Computed values

Within r²SCAN+rVV10 with HSE06 band edges, the Co(0001)–Ta2O5(111) (B-type pentoxide type) interface is found to have an electron barrier of 1.15 eV.
Within r²SCAN+rVV10 with HSE06 band edges, ErAs(100) [Fm-3m]/SnO2(110) [P4_2/mnm] (remark: this method failed a lab check: a barrier's change between two metals on one substrate; 4f levels left out) is found to have an electron barrier of -0.358 eV and a hole barrier of 3.21 eV.
Pnma HfSi(110) on R-3m LiRhO2(0001) was studied in r²SCAN+rVV10 with HSE06 band edges (remark: this method failed a lab check: a barrier's change between two metals on one substrate), where its electron barrier equals 1.16 eV and its hole barrier equals 2.22 eV.
TiRu(111) [Pm-3m]/BaMg2Bi2(0001) [P-3m1] was studied in r²SCAN+rVV10 with HSE06 band edges (remark: this method failed a lab check: a barrier's change between two metals on one substrate), where its electron barrier equals 0.452 eV.
Within r²SCAN+rVV10 with HSE06 band edges, Cmmm Nb5B6(010) on P63/mmc InGaO3(10-10) (remark: this method failed a lab check: a barrier's change between two metals on one substrate) is found to have an electron barrier of 0.234 eV and a hole barrier of 3.06 eV.
the Pd(001)–Ta2O5(100) (B-type pentoxide type) interface was studied in r²SCAN+rVV10 with HSE06 band edges, where its electron barrier equals 1.08 eV.
Ba on Si(001) was studied in r²SCAN with HSE06 band edges, where its electron barrier equals 0.0707 eV and its hole barrier equals 1.05 eV.
NbAs(101) [I4_1md]/CdTe(110) [F-43m] was studied in r²SCAN+rVV10 with HSE06 band edges (remark: this method failed a lab check: a barrier's change between two metals on one substrate), where its electron barrier equals -0.128 eV and its hole barrier equals 1.42 eV.
Er5Si3 on Ge(111) was studied in r²SCAN with HSE06 band edges (remark: 4f levels left out), where its electron barrier equals 0.473 eV and its hole barrier equals 0.180 eV.
Ta5Si3(101) [I4/mcm]/LiNbO2(0001) [P6_3/mmc] was studied in r²SCAN+rVV10 with HSE06 band edges (remark: this method failed a lab check: a barrier's change between two metals on one substrate), where its electron barrier equals 1.80 eV and its hole barrier equals 0.554 eV.
Within r²SCAN+rVV10 with HSE06 band edges, the W(110)–Al2SiO5(101) (andalusite type) interface is found to have an electron barrier of 2.77 eV.
Fm-3m VN(100) on P4/nmm BiOI(001) was studied in r²SCAN+rVV10 with HSE06 band edges (remark: this method failed a lab check: a barrier's change between two metals on one substrate), where its electron barrier equals -0.499 eV and its hole barrier equals 2.51 eV.
Fm-3m ThN(100) on P4/nmm BaHfN2(001) was studied in r²SCAN+rVV10 with HSE06 band edges (remark: this method failed a lab check: a barrier's change between two metals on one substrate), where its electron barrier equals 0.182 eV and its hole barrier equals 1.96 eV.
Cu(100) [Fm-3m]/NdAlO3(11-20) [R-3c] was studied in r²SCAN+rVV10 with HSE06 band edges (remark: this method failed a lab check: a barrier's change between two metals on one substrate; 4f levels left out), where its electron barrier equals 1.82 eV and its hole barrier equals 3.85 eV.
Within r²SCAN+rVV10 with HSE06 band edges, Li(100) [Im-3m]/MgCN2(01-12) [R-3m] (remark: this method failed a lab check: a barrier's change between two metals on one substrate) is found to have an electron barrier of 1.41 eV and a hole barrier of 3.61 eV.
Within r²SCAN+rVV10 with HSE06 band edges, YSi2(001) [I4_1/amd]/BaPdS2(010) [Cmcm] (remark: this method failed a lab check: a barrier's change between two metals on one substrate) is found to have an electron barrier of 0.0940 eV and a hole barrier of 1.11 eV.
P63/mmc Ti2AlN(0001) on P42/mnm GeO2(100), fit 3 was studied in r²SCAN+rVV10 with HSE06 band edges (remark: this method failed a lab check: a barrier's change between two metals on one substrate), where its electron barrier equals -0.208 eV and its hole barrier equals 3.96 eV.
Within r²SCAN+rVV10 with HSE06 band edges, the Bi(0001)–ZnF2(110) (rutile type) interface is found to have an electron barrier of 0.760 eV.
YGa2(10-11) [P6/mmm]/CaMg2As2(0001) [P-3m1], coincidence cell 2 was studied in r²SCAN+rVV10 with HSE06 band edges (remark: this method failed a lab check: a barrier's change between two metals on one substrate), where its electron barrier equals 0.932 eV and its hole barrier equals 0.910 eV.
a Cu/In2AsP(110) stack was studied in r²SCAN with HSE06 band edges (remark: this method failed a lab check: a barrier's change between two contacts on one III–V crystal; this method failed a lab check: a barrier's change between two nitrides or other such compounds on Si or Ge), where its electron barrier equals -0.139 eV and its hole barrier equals 0.890 eV.
Within r²SCAN+rVV10 with HSE06 band edges, Fm-3m Cu(110) on P42/nmc ZrO2(101), fit 2 (remark: this method failed a lab check: a barrier's change between two metals on one substrate) is found to have an electron barrier of 1.38 eV and a hole barrier of 4.31 eV. Experimentally, Cu on ZrO2 has a Schottky barrier for electrons of 3.25 eV (ALD film on (100) Si, internal photoemission).
Within r²SCAN+rVV10 with HSE06 band edges, PdGe(011) [Pnma]/GeO2(10-10) [P3_121] (remark: this method failed a lab check: a barrier's change between two metals on one substrate) is found to have an electron barrier of 2.25 eV and a hole barrier of 3.18 eV.
Within r²SCAN+rVV10 with HSE06 band edges, the Cr(110)–ZrO2(001) (baddeleyite structure) interface is found to have an electron barrier of 1.12 eV.
the Pt3Sn(111)–PbF2(111) (fluorite type) interface was studied in r²SCAN+rVV10 with HSE06 band edges, where its electron barrier equals 2.77 eV.